Relaxed structures from a DFT study of Co on Ga's site at the threading screw (c-type) dislocation in GaN (P63mc)

They can include metastable forms and reference structures, such as a clean host or a free molecule. Learned potentials proposed many of the starting structures, and made any amorphous part.

The defect in the dipole's cell (CoGa335N336, charge +2), relaxed in r2SCAN:
672
Lattice="17.5781 -19.2567 2.5678 20.6375 19.2567 -2.5087 0 0 10.3674" pbc="T T T"
N 16.963 10.537 -1.321
N 23.312 10.561 -1.309
N 15.374 13.299 -1.349
N 24.893 13.329 -1.292
N 20.136 10.552 -1.238
N 18.539 13.315 -1.164
N 21.716 13.324 -1.151
N 23.287 16.093 -0.978
Ga 13.754 8.697 -0.901
Ga 26.522 8.724 -0.909
N 20.107 16.085 -0.924
Ga 15.346 11.447 -0.772
Ga 15.354 5.951 -0.656
Ga 24.929 5.979 -0.71
Ga 16.945 8.703 -0.675
Ga 23.331 8.723 -0.681
Ga 24.923 11.473 -0.739
Ga 20.139 8.714 -0.6
Ga 18.535 11.458 -0.603
Ga 21.73 11.467 -0.594
Ga 18.55 5.962 -0.517
Ga 21.742 5.971 -0.532
Ga 16.932 14.203 -0.533
Ga 23.316 14.218 -0.502
Ga 23.345 3.23 -0.383
Ga 20.123 14.211 -0.441
Ga 16.967 3.212 -0.338
Ga 20.158 3.22 -0.299
N 4.248 3.236 -0.234
Ga 18.512 16.954 -0.206
Ga 21.697 16.962 -0.207
Ga 12.209 0.479 0.004
Ga 15.395 0.468 -0.024
Ga 18.585 0.468 -0.015
Ga 21.771 0.477 -0.018
N 32.814 3.226 0.009
N 7.494 3.224 0.083
N 9.277 0.372 0.248
Ga 2.627 2.287 0.247
Ga 23.393 -2.268 0.363
Ga 5.82 2.285 0.377
Ga 34.455 2.272 0.406
N 28.27 -3.208 0.547
Ga 13.832 -2.284 0.46
N 9.052 5.948 0.519
N 31.229 5.97 0.455
Ga 26.582 -2.276 0.618
N 29.582 3.231 0.597
Ga 31.264 2.32 0.7
N 10.62 8.706 0.712
N 29.655 8.733 0.715
Ga 24.981 -5.026 0.788
N 8.95 -3.148 0.772
N 10.732 3.211 0.833
Ga 32.874 5.033 0.844
N 29.791 -5.965 0.852
N 7.428 -5.925 0.911
Ga 12.246 -5.033 0.889
Ga 10.643 -2.272 0.915
Ga 9.044 2.39 0.894
Ga 7.391 5.036 0.89
N 28.061 5.972 0.895
N 12.223 5.945 0.983
N 26.483 8.734 1.047
Ga 10.65 -7.775 1.125
Ga 26.566 -7.788 1.097
N 13.793 8.701 1.055
Ga 28.145 -5.027 1.232
N 31.376 -3.196 1.249
N 24.905 5.955 1.244
Ga 8.985 7.783 1.164
N 15.381 11.458 1.183
N 24.896 11.498 1.216
N 5.812 -3.163 1.322
N 26.503 3.175 1.267
Ga 29.706 5.043 1.285
N 15.376 5.923 1.301
N 16.963 8.695 1.28
N 23.313 8.722 1.273
Ga 9.062 -4.995 1.352
N 13.803 3.14 1.436
Ga 10.584 5.035 1.406
N 18.556 5.935 1.438
N 21.735 5.945 1.423
N 20.139 8.707 1.353
N 18.548 11.467 1.351
N 21.721 11.481 1.359
N 16.965 14.227 1.421
Ga 7.476 -7.775 1.485
Ga 29.737 -7.802 1.476
N 29.635 -0.249 1.514
Ga 28.112 7.809 1.52
N 20.13 14.236 1.513
N 23.303 14.253 1.452
N 34.509 -3.172 1.568
N 28.294 0.361 1.552
N 16.979 3.165 1.619
N 23.346 3.176 1.574
Ga 12.165 7.79 1.551
Ga 31.325 -5.066 1.744
Ga 29.741 -2.303 1.672
N 7.17 -0.372 1.69
Ga 28.15 2.317 1.744
N 20.163 3.176 1.657
Ga 13.754 10.538 1.672
Ga 26.519 10.566 1.702
N 18.536 16.991 1.748
N 21.706 17 1.748
Ga 5.872 -5.036 1.783
N 4.163 -0.392 1.823
Ga 26.53 5.057 1.77
Ga 15.35 7.785 1.848
Ga 24.929 7.81 1.824
Ga 7.393 -2.264 1.897
N 1.015 -0.411 1.872
N 32.853 -0.397 1.91
N 36.05 -0.413 1.949
N 15.414 0.396 1.933
N 18.597 0.416 1.941
N 21.791 0.42 1.939
N 25.004 0.402 1.884
Ga 13.758 5.033 1.872
Ga 16.945 10.533 1.909
Ga 23.331 10.558 1.92
Ga 15.353 13.271 1.884
Ga 24.923 13.316 1.936
N 12.245 0.303 1.96
Ga 18.545 7.792 1.996
Ga 21.739 7.802 1.988
Ga 20.137 10.546 1.992
Ga 12.23 2.238 2.053
Ga 16.957 5.042 2.091
Ga 20.151 5.05 2.145
Ga 23.343 5.055 2.052
Ga 18.537 13.285 2.065
Ga 21.728 13.3 2.078
Ga 4.24 -2.284 2.2
N 20.214 -2.328 2.243
Ga 32.903 -2.31 2.225
N 2.617 2.348 2.204
Ga 24.955 2.308 2.223
Ga 23.314 16.053 2.249
N 15.391 -16.032 2.318
N 18.606 -16.027 2.263
N 17.019 -2.336 2.26
N 23.42 -2.328 2.322
Ga 8.794 0.349 2.331
Ga 15.39 2.29 2.307
N 5.806 2.373 2.326
Ga 20.122 16.038 2.304
N 13.836 -2.358 2.413
Ga 18.573 2.299 2.379
Ga 21.762 2.306 2.364
N 34.428 2.333 2.365
N 17 -13.292 2.504
N 20.212 -13.288 2.517
N 18.615 -5.072 2.471
N 21.816 -5.066 2.525
N 13.79 -13.29 2.647
N 18.608 -10.551 2.604
N 17.011 -7.814 2.619
N 20.215 -7.809 2.612
N 15.418 -5.079 2.567
N 26.649 -2.365 2.587
Ga 2.593 0.46 2.606
Ga 5.708 0.47 2.607
N 23.427 -13.292 2.704
N 15.402 -10.553 2.675
N 21.817 -10.549 2.688
N 25.015 -5.056 2.743
Ga 13.855 -0.461 2.735
Ga 17.014 -0.454 2.682
Ga 26.548 -0.471 2.687
Ga 20.192 -0.447 2.679
Ga 23.379 -0.437 2.692
Ga 34.471 0.437 2.724
Ga 31.332 0.491 2.731
Ga 37.647 0.451 2.687
N 31.204 2.387 2.656
Ga 17.01 -16.975 2.817
N 13.811 -7.814 2.78
N 23.416 -7.803 2.758
N 12.229 -5.086 2.841
N 7.427 5.049 2.844
N 32.84 5.064 2.799
N 12.199 -10.537 2.895
N 25.02 -10.548 2.927
N 10.681 -2.394 2.879
N 8.968 2.248 2.865
Ga 15.449 -3.212 3.048
Ga 18.62 -3.203 2.961
Ga 21.804 -3.193 2.998
Ga 4.197 3.211 2.992
Ga 15.416 -14.226 3.128
Ga 18.605 -14.222 3.067
N 10.608 -7.769 3.082
N 26.609 -7.786 3.054
Ga 10.758 -0.518 3.072
N 9.032 7.765 3.122
Ga 21.791 -14.22 3.159
Ga 17.015 -11.472 3.234
Ga 20.201 -11.467 3.242
Ga 18.614 -8.714 3.25
Ga 17.029 -5.963 3.19
Ga 20.21 -5.954 3.173
N 28.217 -5.023 3.191
Ga 24.994 -3.178 3.18
Ga 32.862 3.189 3.241
N 29.636 5.035 3.246
Ga 15.43 -8.721 3.33
Ga 21.797 -8.709 3.323
Ga 23.391 -5.947 3.31
N 9.01 -4.986 3.313
Ga 12.307 -3.24 3.339
Ga 7.371 3.175 3.296
Ga 13.827 -11.468 3.377
Ga 23.385 -11.465 3.411
N 7.431 -7.752 3.442
N 29.784 -7.79 3.433
Ga 13.854 -5.974 3.366
N 10.628 4.973 3.368
Ga 24.978 -8.706 3.548
N 12.204 7.755 3.509
N 28.068 7.799 3.476
Ga 12.239 -8.705 3.555
Ga 26.564 -5.939 3.627
N 29.911 -2.273 3.61
N 13.786 10.533 3.628
Ga 10.65 -11.461 3.663
Ga 10.655 -5.936 3.712
N 5.842 -4.979 3.742
N 31.391 -5.046 3.699
N 27.935 2.322 3.679
N 26.455 5.059 3.725
Ga 8.979 5.929 3.743
Ga 31.289 5.949 3.683
N 26.485 10.567 3.658
Ga 28.213 -3.193 3.767
Ga 29.645 3.211 3.843
N 13.799 4.99 3.829
N 15.376 7.767 3.804
N 24.893 7.808 3.779
N 15.361 13.313 3.838
Ga 9.062 -8.694 3.885
Ga 28.149 -8.712 3.891
N 7.427 -2.169 3.857
N 18.551 7.783 3.949
N 21.724 7.795 3.942
Ga 10.572 8.7 3.939
Ga 29.702 8.72 3.942
N 16.957 10.543 3.864
N 20.133 10.556 3.946
N 23.308 10.566 3.874
N 24.891 13.331 3.892
Ga 9.073 -3.17 3.976
N 12.245 2.185 4.001
Ga 10.582 3.155 4.028
N 16.969 5.013 4.046
N 23.307 5.037 4.006
N 18.533 13.319 4.02
N 21.713 13.327 4.033
Ga 29.741 -5.967 4.083
Ga 7.474 -5.933 4.139
N 20.141 5.026 4.099
Ga 28.106 5.976 4.123
N 32.971 -2.27 4.177
N 4.25 -2.234 4.156
N 24.875 2.277 4.177
Ga 12.161 5.939 4.21
N 23.284 16.095 4.206
N 15.388 2.247 4.261
N 18.563 2.263 4.333
N 21.731 2.271 4.318
Ga 13.752 8.701 4.283
Ga 26.519 8.729 4.276
N 20.1 16.087 4.261
Ga 15.339 11.457 4.412
Ga 24.922 11.475 4.445
Ga 31.349 -3.263 4.475
Ga 5.887 -3.182 4.547
N 5.852 0.529 4.542
Ga 26.484 3.283 4.509
Ga 15.352 5.954 4.528
Ga 24.916 5.996 4.476
Ga 16.942 8.707 4.509
Ga 23.326 8.73 4.504
N 16.98 -0.49 4.637
N 20.165 -0.484 4.634
N 23.323 -0.481 4.646
N 26.411 -0.475 4.63
N 2.643 0.499 4.559
N 37.673 0.489 4.642
Ga 20.135 8.718 4.584
Ga 18.532 11.461 4.581
Ga 21.727 11.471 4.59
Ga 29.858 -0.59 4.687
N 13.773 -0.504 4.692
N 31.429 0.475 4.668
N 34.511 0.479 4.68
Ga 27.964 0.615 4.69
Ga 13.759 3.208 4.659
Ga 18.545 5.965 4.667
Ga 21.734 5.977 4.652
Ga 16.924 14.209 4.652
Ga 20.119 14.213 4.744
Ga 23.314 14.22 4.682
N 16.998 -16.921 4.774
Ga 34.519 -3.237 4.794
Ga 16.962 3.214 4.846
Ga 23.326 3.241 4.8
N 18.603 -3.228 4.916
Ga 7.491 -0.421 4.929
N 4.25 3.237 4.95
Ga 20.149 3.224 4.885
N 18.603 -14.178 5.021
N 15.394 -3.231 5.004
N 21.809 -3.224 4.954
Ga 18.502 16.956 4.979
Ga 21.693 16.963 4.978
N 15.4 -14.186 5.083
N 21.803 -14.171 5.113
N 17.006 -5.968 5.144
N 20.215 -5.966 5.127
N 25.021 -3.219 5.138
Ga 1.054 -0.464 5.101
Ga 4.249 -0.455 5.057
N 10.457 -0.381 5.059
Ga 24.887 0.513 5.121
N 17.005 -11.446 5.187
N 20.21 -11.441 5.196
N 18.611 -8.706 5.203
Ga 32.946 -0.516 5.157
Ga 36.097 -0.48 5.182
Ga 12.208 0.48 5.187
Ga 15.392 0.469 5.16
Ga 18.575 0.47 5.169
Ga 21.745 0.481 5.168
N 32.824 3.216 5.198
N 13.801 -11.449 5.332
N 15.404 -8.708 5.284
N 21.818 -8.707 5.277
N 13.797 -5.963 5.323
N 23.423 -5.964 5.266
N 12.169 -3.208 5.302
N 7.495 3.225 5.267
N 23.415 -11.453 5.365
N 9.278 0.372 5.433
Ga 2.629 2.287 5.431
Ga 15.411 -16.062 5.544
Ga 18.596 -16.052 5.491
N 12.199 -8.702 5.511
N 25.02 -8.717 5.504
Ga 17.012 -2.285 5.489
Ga 20.197 -2.28 5.47
Ga 23.381 -2.265 5.546
N 10.607 -11.462 5.62
N 26.622 -5.955 5.585
Ga 13.83 -2.284 5.644
Ga 5.822 2.285 5.561
Ga 34.47 2.264 5.586
N 31.232 5.959 5.64
Ga 17.009 -13.304 5.734
Ga 20.192 -13.297 5.746
N 10.589 -5.935 5.671
Ga 18.612 -5.037 5.701
N 28.258 -3.179 5.715
N 9.053 5.949 5.703
Ga 18.606 -10.546 5.834
N 9.019 -8.698 5.841
N 28.197 -8.727 5.848
Ga 17.019 -7.794 5.85
Ga 20.205 -7.79 5.842
Ga 15.428 -5.04 5.798
Ga 21.798 -5.031 5.754
Ga 26.561 -2.256 5.787
N 29.613 3.175 5.791
Ga 13.828 -13.306 5.876
Ga 23.376 -13.304 5.93
Ga 15.422 -10.55 5.906
Ga 21.793 -10.545 5.917
Ga 31.299 2.229 5.859
N 10.621 8.709 5.896
N 29.656 8.729 5.899
Ga 13.834 -7.794 6.011
Ga 23.39 -7.788 5.987
N 29.78 -5.955 6.037
Ga 24.976 -5.022 5.973
N 8.95 -3.147 5.956
N 10.732 3.211 6.017
Ga 32.875 5.02 6.028
Ga 12.238 -10.546 6.123
N 7.427 -5.924 6.095
Ga 12.246 -5.033 6.073
Ga 10.643 -2.273 6.099
Ga 9.044 2.39 6.079
Ga 7.392 5.036 6.074
N 28.071 5.956 6.077
Ga 24.978 -10.552 6.155
N 12.223 5.946 6.166
N 13.792 8.704 6.239
N 26.487 8.728 6.231
Ga 10.65 -7.774 6.309
Ga 26.566 -7.783 6.281
Ga 8.986 7.784 6.348
Ga 28.139 -5.003 6.408
N 31.32 -3.152 6.435
N 24.911 5.949 6.431
N 15.377 11.466 6.366
N 24.897 11.496 6.4
Ga 9.062 -4.994 6.536
N 5.811 -3.162 6.506
N 26.52 3.159 6.468
Ga 29.715 5.012 6.458
N 15.376 5.924 6.484
N 16.962 8.698 6.463
N 20.139 8.708 6.537
N 23.315 8.72 6.458
N 18.547 11.47 6.535
N 21.721 11.481 6.543
N 13.803 3.14 6.619
Ga 10.584 5.035 6.59
N 18.556 5.936 6.622
N 21.736 5.945 6.607
N 16.96 14.235 6.605
N 23.302 14.253 6.636
Ga 7.475 -7.773 6.669
Ga 29.734 -7.793 6.66
Ga 12.165 7.792 6.735
Ga 28.116 7.798 6.702
N 20.127 14.239 6.697
N 34.494 -3.166 6.752
N 29.573 -0.314 6.789
N 28.23 0.306 6.811
N 16.978 3.166 6.803
N 20.163 3.177 6.841
N 23.347 3.175 6.758
Ga 31.309 -5.039 6.921
Ga 29.677 -2.26 6.904
N 7.17 -0.371 6.875
Ga 28.159 2.252 6.922
Ga 13.753 10.542 6.856
Ga 26.521 10.562 6.885
N 18.527 16.995 6.933
N 21.702 17.001 6.932
Ga 5.871 -5.035 6.967
N 4.161 -0.392 7.008
Ga 26.539 5.046 6.955
Ga 15.349 7.787 7.032
Ga 24.932 7.806 7.009
Ga 7.392 -2.264 7.082
N 1.011 -0.41 7.057
N 32.8 -0.388 7.129
N 36.037 -0.412 7.14
N 12.244 0.303 7.144
N 15.412 0.396 7.117
N 18.595 0.416 7.126
N 21.787 0.419 7.127
N 24.995 0.398 7.083
Ga 13.759 5.033 7.056
Ga 16.943 10.537 7.092
Ga 23.331 10.558 7.104
Ga 15.346 13.282 7.064
Ga 24.923 13.315 7.119
Ga 12.23 2.238 7.237
Ga 23.345 5.053 7.236
Ga 18.545 7.794 7.179
Ga 21.74 7.802 7.172
Ga 20.136 10.547 7.176
Ga 18.533 13.289 7.248
Ga 16.957 5.043 7.275
Ga 20.151 5.05 7.329
Ga 21.726 13.301 7.261
N 18.61 -16.026 7.447
Ga 4.239 -2.284 7.385
N 17.017 -2.337 7.444
N 20.211 -2.328 7.427
Ga 32.882 -2.3 7.407
N 2.617 2.348 7.387
Ga 24.955 2.303 7.407
Ga 23.312 16.054 7.432
N 15.4 -16.031 7.5
N 23.413 -2.329 7.504
Ga 8.793 0.35 7.517
Ga 15.39 2.29 7.491
Ga 21.762 2.305 7.549
N 34.431 2.331 7.543
N 5.806 2.373 7.51
Ga 20.116 16.042 7.488
N 13.835 -2.358 7.596
Ga 18.573 2.299 7.563
N 17.001 -13.292 7.688
N 20.213 -13.288 7.701
N 18.614 -5.073 7.655
N 21.814 -5.066 7.709
N 13.79 -13.293 7.833
N 18.609 -10.551 7.787
N 17.01 -7.815 7.803
N 20.214 -7.81 7.795
N 15.417 -5.08 7.751
N 26.632 -2.365 7.762
Ga 26.592 -0.46 7.843
Ga 2.59 0.46 7.79
Ga 5.707 0.47 7.791
N 31.21 2.31 7.85
N 23.428 -13.291 7.887
N 15.402 -10.554 7.86
N 21.817 -10.549 7.871
N 23.416 -7.803 7.942
N 25.011 -5.055 7.928
Ga 13.854 -0.461 7.919
Ga 17.013 -0.454 7.866
Ga 20.192 -0.447 7.864
Ga 23.383 -0.438 7.877
Ga 31.132 0.389 7.914
Ga 34.433 0.437 7.899
Ga 37.637 0.451 7.872
Ga 17.016 -16.975 8.001
N 13.81 -7.815 7.964
N 12.228 -5.086 8.025
N 8.968 2.249 8.049
N 7.427 5.049 8.028
N 32.835 5.046 7.983
N 12.198 -10.54 8.079
N 25.02 -10.547 8.111
Ga 18.618 -3.203 8.145
N 10.68 -2.395 8.063
N 26.61 -7.783 8.237
Ga 15.448 -3.212 8.232
Ga 21.802 -3.193 8.181
Ga 4.196 3.211 8.176
Ga 15.418 -14.227 8.312
Ga 18.606 -14.222 8.251
Ga 21.792 -14.219 8.343
N 10.608 -7.771 8.266
Ga 10.757 -0.518 8.257
N 9.032 7.764 8.306
Ga 17.015 -11.472 8.418
Ga 20.201 -11.467 8.426
Ga 18.613 -8.715 8.434
Ga 17.028 -5.963 8.373
Ga 20.209 -5.955 8.356
N 28.216 -5.01 8.371
Ga 24.992 -3.175 8.36
Ga 32.851 3.16 8.411
N 29.642 5.024 8.418
Ga 15.429 -8.722 8.514
Ga 21.797 -8.709 8.507
Ga 13.853 -5.975 8.55
Ga 23.389 -5.947 8.494
N 9.009 -4.987 8.497
Ga 12.306 -3.24 8.524
Ga 7.371 3.175 8.48
Ga 13.827 -11.471 8.562
Ga 23.386 -11.465 8.594
N 7.432 -7.754 8.626
N 29.783 -7.783 8.617
N 10.629 4.972 8.552
Ga 12.238 -8.707 8.739
Ga 24.979 -8.705 8.731
N 12.205 7.753 8.692
N 28.071 7.79 8.659
Ga 10.649 -11.469 8.846
Ga 26.565 -5.935 8.807
N 13.79 10.527 8.811
N 26.487 10.562 8.841
Ga 10.654 -5.938 8.896
N 5.841 -4.979 8.926
N 31.383 -5.023 8.876
N 29.869 -2.203 8.87
N 28.007 2.237 8.895
N 26.477 5.027 8.909
Ga 8.979 5.928 8.927
Ga 31.292 5.944 8.863
Ga 28.193 -3.181 8.957
N 7.426 -2.169 9.041
Ga 29.679 3.204 9.009
N 13.8 4.988 9.013
N 15.379 7.765 8.987
N 24.9 7.795 8.963
Ga 9.062 -8.698 9.069
Ga 28.15 -8.709 9.074
N 18.554 7.779 9.133
N 21.728 7.79 9.125
Ga 10.572 8.697 9.123
Ga 29.702 8.717 9.125
Ga 9.072 -3.171 9.16
N 12.247 2.185 9.185
Ga 10.583 3.155 9.212
N 16.972 5.011 9.23
N 23.316 5.027 9.19
Ga 29.74 -5.958 9.264
Ga 7.474 -5.934 9.322
N 4.248 -2.234 9.34
N 20.147 5.023 9.283
Ga 28.115 5.967 9.307
N 32.958 -2.255 9.361
N 15.39 2.247 9.445
N 24.9 2.262 9.359
Ga 12.162 5.937 9.394
N 18.57 2.262 9.517
N 21.744 2.268 9.502
Ga 5.886 -3.182 9.73
Ga 31.33 -3.242 9.662
N 2.637 0.498 9.743
N 5.85 0.529 9.726
Ga 26.519 3.247 9.687
N 16.986 -0.49 9.822
N 20.181 -0.483 9.819
N 23.366 -0.483 9.833
N 26.524 -0.494 9.814
N 37.656 0.489 9.826
Ga 13.761 3.206 9.842
N 13.775 -0.504 9.876
N 31.275 0.513 9.931
N 34.468 0.491 9.856
Ga 28.084 0.563 9.902
N 16.998 -16.922 9.958
Ga 34.507 -3.228 9.979
N 18.607 -3.227 10.1
N 21.817 -3.223 10.139
Co 29.996 -0.711 10.118
Ga 7.49 -0.421 10.112
N 18.602 -14.179 10.205
N 15.396 -3.23 10.188
Ga 4.245 -0.455 10.24
N 10.458 -0.382 10.243
N 15.399 -14.189 10.267
N 21.803 -14.171 10.296
N 17.007 -5.968 10.328
N 20.217 -5.965 10.311
N 25.036 -3.219 10.324
Ga 1.045 -0.463 10.284
Ga 32.899 -0.498 10.317
Ga 24.954 0.494 10.287
N 17.005 -11.447 10.371
N 20.21 -11.441 10.379
N 18.611 -8.706 10.387
Ga 36.071 -0.474 10.358
N 13.8 -11.455 10.517
N 23.415 -11.454 10.549
N 15.404 -8.709 10.468
N 21.819 -8.707 10.461
N 13.797 -5.964 10.506
N 23.426 -5.964 10.451
N 12.17 -3.208 10.486
Ga 15.407 -16.065 10.727
Ga 18.595 -16.052 10.675
N 12.199 -8.703 10.695
N 25.02 -8.719 10.688
Ga 17.014 -2.285 10.673
Ga 20.203 -2.28 10.654
N 10.608 -11.466 10.803
N 26.626 -5.962 10.767
Ga 17.008 -13.305 10.917
Ga 20.192 -13.297 10.93
N 10.59 -5.936 10.855
Ga 18.614 -5.037 10.885
Ga 21.8 -5.031 10.938
Ga 18.606 -10.547 11.017
N 9.019 -8.7 11.025
N 28.198 -8.731 11.031
Ga 17.018 -7.795 11.033
Ga 20.205 -7.79 11.025
Ga 15.429 -5.04 10.981
Ga 13.823 -13.315 11.057
Ga 23.376 -13.304 11.113
Ga 15.42 -10.553 11.089
Ga 21.793 -10.545 11.1
Ga 13.834 -7.795 11.194
Ga 23.39 -7.789 11.171
Ga 24.978 -10.554 11.338
Ga 12.238 -10.548 11.306
